Simulation summary

* rhombohedral Sr$_3$ScCrO$_6$ (R$\bar{3}$c, No. 167), substitutional Ba on the Sr site (Ba$_\text{Sr}$), doped with 16.7% barium: HSE06 (remark: not the ground state) lattice constant a 9.781 Å, length of lattice vector c 10.94 Å, average bond length at the dopant site (8 nearest neighbors) 2.710 Å, atomic volume change ΔΩ/Ω$_0$ 2.376 %
* trigonal WMo$_3$Se$_7$Te (P3m1, No. 156): optB86b-vdW calculated largest energy gap near the Fermi level 0.571 eV, calculated gap between the highest occupied and lowest unoccupied levels 0.571 eV
* triclinic Ti$_5$CrC$_2$N$_4$ (P1, No. 1): HSE06 density of states N(E) averaged over approximately E$_F$ ± 0.4 eV 0.246 states/eV per atom, spin polarisation near the Fermi level -9.75 %, max. atomic spin moment m$_s$ 2.485 Bohr magnetons
* orthorhombic CaSn$_2$Bi$_2$ (Cmcm, No. 63): PBEsol lattice constant a 4.676 Å, b-axis lattice constant 26.31 Å, length of lattice vector c 4.622 Å, density 8.124 g/cm^3, mean NN distance 3.280 Å, shortest interatomic contact 3.254 Å
* Sb$_3$AsS$_6$, 2D sheet: HSE06 (remark: doubtful: it relaxed to a cell whose proportions differ from the given one's by over 8%) ionization potential (IP) 6.0 eV
* tetragonal Fe$_3$Pt$_2$Ni (P4/mmm, No. 123), (110) surface, film thickness 11.2 Å: HISS WF 4.6 eV
* NbCo4Ag (F-43m), neutral Ag vacancy, 24-atom cell: r2SCAN density of states N(E) averaged over approximately E$_F$ ± 0.4 eV 0.988 states/eV per atom, spin polarisation near the Fermi level -49.18 %, net μ$_{spin}$ per cell 22.74 Bohr magnetons, max. atomic spin moment m$_s$ 1.793 Bohr magnetons
* triclinic FrSbO$_3$ (P$\bar{1}$, No. 2), neutral O vacancy (V$_\text{O}$), 30-atom simulation cell, with respect to the elemental phases: r2SCAN (remark: doubtful: this method may have relaxed the cell to another structure than the given one) ΔE$_f$ 3.8 eV
* orthorhombic WMo$_4$Ge$_{10}$ (Fmmm, No. 69): HSEsol density of states N(E) averaged over approximately E$_F$ ± 0.4 eV 0.123 states/eV per atom
* C54 TiSi$_2$, substitutional Lu on the Ti site (Lu$_\text{Ti}$), 1/12 substitution: r²SCAN+SOC density of states N(E) averaged over approximately E$_F$ ± 0.4 eV 0.366 states/eV per atom
* tetragonal KTl$_2$TaSe$_4$ (I$\bar{4}$2m, No. 121), neutral Tl on the K site (Tl$_\text{K}$), 32-atom supercell: HSE06 calculated largest energy gap near the Fermi level 2.916 eV, calculated gap between the highest occupied and lowest unoccupied levels 2.916 eV
* Ti9Al4Ga2 (Cm): PBEsol average bond length from Al to its 14 closest atoms 2.932 Å, average bond length from Ga to its 14 closest atoms 2.930 Å